First-principles data

Crystal, Method, Remark, Result
"GeO2 (100) (P4_2/mnm) on AlAs (100) (F-43m), coincidence cell 2", r2SCAN+rVV10, -, W_sep 1.30 J/m2; minimum distance across the interface d_min 1.69 Å; interface dipole (ID) -0.168 eV
KZnF3 (110) (Pm-3m) on BeTe (110) (F-43m), r2SCAN+rVV10, -, W_sep 1.15 J/m2; minimum distance across the interface d_min 1.50 Å; interface dipole (ID) -0.147 eV
MoO2 (001) (P4_2/mnm) on ZrO2 (001) (P4_2/nmc), r2SCAN+rVV10, this method failed a lab check: work of separation, W_sep 2.88 J/m2
P6/mmm ScB2(11-20) on 4H SiC(11-20), r2SCAN+rVV10, this method failed a lab check: work of separation, W_sep 3.61 J/m2
NaCl (100) (Fm-3m) on La4Ti3O12 (10-14) (R-3), r2SCAN+rVV10, -, W_sep 0.536 J/m2; minimum distance across the interface d_min 2.22 Å; interface dipole (ID) -0.586 eV
"Mg (10-11) (P6_3/mmc) on YGe3 (021) (Cmcm), coincidence cell 2", r2SCAN+rVV10, -, W_sep 1.53 J/m2; minimum distance across the interface d_min 2.58 Å; contact potential difference Φ(Mg) − Φ(YGe3) -0.679 eV
F-43m BeSe(110) on P-4m2 AlInP2(100) [zincblende (110)], r2SCAN+rVV10, -, W_sep 0.297 J/m2; minimum distance across the interface d_min 2.15 Å; interface dipole (ID) -0.328 eV
Fm-3m TaN(100) on R-3c Al2O3(01-12), r2SCAN+rVV10, this method failed a lab check: work of separation, W_sep 1.41 J/m2
MgF2 (110) (P4_2/mnm) on AgAlSe2 (101) (I-42d), r2SCAN+rVV10, -, W_sep 0.768 J/m2; minimum distance across the interface d_min 1.83 Å; interface dipole (ID) -0.876 eV
"NaCl (100) (Fm-3m) on As2Te3 (001) (C2/m), coincidence cell 2", r2SCAN+rVV10, -, W_sep 0.222 J/m2; minimum distance across the interface d_min 3.10 Å; interface dipole (ID) -0.139 eV
Fm-3m ScS(100) on P63/mmc Sr(0001), r2SCAN+rVV10, -, W_sep 1.00 J/m2; minimum distance across the interface d_min 2.93 Å; contact potential difference Φ(ScS) − Φ(Sr) -0.0721 eV
LiCl (100) (Fm-3m) on Sr3GeO (010) (Pnma), r2SCAN+rVV10, -, W_sep 0.428 J/m2; minimum distance across the interface d_min 1.78 Å; interface dipole (ID) -1.65 eV